Calculated properties

formula, case, functional, remark, result
Ce-doped o-HfO₂ (Pca2₁) at 12.5% cation substitution with clustered dopants, "variable-cell relaxation to zero stress, Hf₂₈Ce₄O₆₄ supercell", r²SCAN+rVV10, -, "mean static dielectric constant at fixed strain 23.6; static dielectric tensor component ε11 at fixed strain, with 1 along the long axis a 20.8; static dielectric tensor component ε22 at constant strain 25.2; static dielectric constant parallel to the polarization axis c at constant strain 24.9"
"monoclinic (P21/c) HfO2 with Al on 12.5% of the cation sites and compensating vacancies on 3.12% of the O sites, with the dopants filling adjacent cation planes in turn, normal to the polar phase's c axis", "stress-free, Hf28Al4O62 cell", r²SCAN, -, "mean static dielectric constant at fixed strain 17.4; smallest principal component of the clamped static dielectric tensor 14.8; median principal value of the static relative permittivity tensor, constant strain 17.4; largest principal low-frequency dielectric constant, clamped (fixed strain) 20.0"
monoclinic (P21/c) ZrO2 with Be on 3.12% of the cation sites and compensating vacancies on 1.56% of the O sites, "clamped to the polar phase's (001) plane at 0% biaxial strain, in its own lowest orientation, one quasi-random Zr31BeO63 cell", LDA, not checked against measurements, "mean static dielectric constant at fixed strain 19.2; clamped out-of-plane static dielectric constant with the long axis normal to the film and the 2-fold axis in-plane 16.0; mean high-frequency relative permittivity 5.22; smallest principal component of the clamped static dielectric tensor 15.8; median principal value of the static relative permittivity tensor, constant strain 20.6; largest principal low-frequency dielectric constant, clamped (fixed strain) 21.2"
"tetragonal (P42/nmc) HfO2 with Gd on 12.5% of the cation sites, Si on 6.25% of the cation sites and compensating vacancies on 3.12% of the O sites", "stress-free, one quasi-random Hf26Gd4Si2O62 cell", PBEsol, "the same calculation in r2SCAN+rVV10 missed its lab check; the tetragonal cell is distorted, and is tetragonal only on average", "mean static dielectric constant at fixed strain 26.2; smallest principal component of the clamped static dielectric tensor 22.1; median principal value of the static relative permittivity tensor, constant strain 27.4; largest principal low-frequency dielectric constant, clamped (fixed strain) 29.2"
perovskite polymorph of SrSnO₃, "epitaxial (110) film, in-plane biaxial strain of +2%, orthorhombic Pnma, pseudocubic a ≤ b, monodomain, 0 K, strain held fixed", r²SCAN+rVV10 with PBEsol's Born charges and ε∞, not checked against measurements, average static dielectric constant 17.1; zero-frequency dielectric constant for E ⊥ film plane 15.5; static εr (E ∥ a) 16.3; static dielectric constant along b 16.3; static dielectric tensor component εcc 18.6
"tetragonal ZrO₂ (P42/nmc) whose O sites are 1.56% vacant, uncompensated", "sharing the in-plane lattice of the polar phase's (111) film at 0% biaxial strain, in the orientation where its own energy is lowest, Zr₃₂O₆₃ computational cell", r²SCAN, the same calculation in r2SCAN+rVV10 missed its lab check, "mean static dielectric constant at fixed strain 55.9; out-of-plane static dielectric constant (constant strain, fourfold axis ~55° from the surface normal) 57.4; smallest principal component of the clamped static dielectric tensor 18.1; median principal value of the static relative permittivity tensor, constant strain 71.5; largest principal low-frequency dielectric constant, clamped (fixed strain) 78.1"
"orthorhombic Pca2_1 ZrO₂:Si with Si on 6.25% of cation sites and the dopants put into adjacent cation planes in turn, the planes normal to the polar phase's c axis", "variable-cell relaxation to zero stress, Zr₃₀Si₂O₆₄ supercell", HSE06, -, "mean static dielectric constant at fixed strain 26.2; static dielectric tensor component ε11 at fixed strain, with 1 along the long axis a 20.3; static dielectric tensor component ε22 at constant strain 28.1; static dielectric constant parallel to the polarization axis c at constant strain 30.2"
rutile TiO2 with 2 Al for Ti and 2 F for O in 8 formula units, "lowest arrangement found, stress-free, space group Cm, the ideal rutile cell's axes a ≤ b, single domain at 0 K and fixed strain", PBEsol, the same calculation in r2SCAN+rVV10 missed its lab check; undoped rutile TiO2 comes out much too soft, average static dielectric constant 56.1; static εr (E ∥ a) 44.8; static dielectric constant along b 44.8; static dielectric tensor component εcc 78.7
charge-compensated Ga-doped tetragonal ZrO₂ (P42/nmc) with Ga on 12.5% of cation sites and vacancies on 3.12% of O sites, "in-plane lattice fixed to the polar phase's (001) plane at -2% biaxial strain, most stable orientation of this phase, one Zr₂₈Ga₄O₆₂ special quasirandom structure", LDA, "the same calculation in r2SCAN+rVV10 missed its lab check; the tetragonal cell is distorted, and is tetragonal only on average", "mean static dielectric constant at fixed strain 27.1; zero-frequency relative permittivity along the film normal at constant strain, with the tetrad axis parallel to the normal 24.0; smallest principal component of the clamped static dielectric tensor 23.9; median principal value of the static relative permittivity tensor, constant strain 27.4; largest principal low-frequency dielectric constant, clamped (fixed strain) 30.0"
polar orthorhombic (Pca21) Hf₀.₅Zr₀.₅O₂ with Cr on 18.8% of the cation sites and compensating vacancies on 4.69% of the O sites, "unstressed, disorder represented by a single Hf₁₃Zr₁₃Cr₆O₆₁ quasirandom cell", r²SCAN, -, "mean static dielectric constant at fixed strain 23.4; static dielectric tensor component ε11 at fixed strain, with 1 along the long axis a 20.5; static dielectric tensor component ε22 at constant strain 23.5; static dielectric constant parallel to the polarization axis c at constant strain 26.3"
(111) superlattice composed of the perovskites SrTiO₃ and SrHfO₃, "1/3 cation-plane sequence, zero-stress P21/c monodomain, pseudocubic convention a ≤ b ≤ c, fixed-strain response at 0 K", PBEsol, not checked against measurements; omits the quantum motion that keeps real SrTiO3 non-polar, average static dielectric constant 45.0; static εr normal to the layers 40.3; static εr (E ∥ a) 45.7; static dielectric constant along b 44.7; static dielectric tensor component εcc 44.7
monoclinic (P21/c) ZrO2 with Ti on 6.25% of the cation sites, "clamped to the polar phase's (001) plane at -2% biaxial strain, in its own lowest orientation, one quasi-random Zr30Ti2O64 cell", r²SCAN+rVV10, not checked against measurements, "mean static dielectric constant at fixed strain 20.1; clamped out-of-plane static dielectric constant with the long axis normal to the film and the 2-fold axis in-plane 16.6; mean high-frequency relative permittivity 5.03; smallest principal component of the clamped static dielectric tensor 16.3; median principal value of the static relative permittivity tensor, constant strain 21.5; largest principal low-frequency dielectric constant, clamped (fixed strain) 22.5"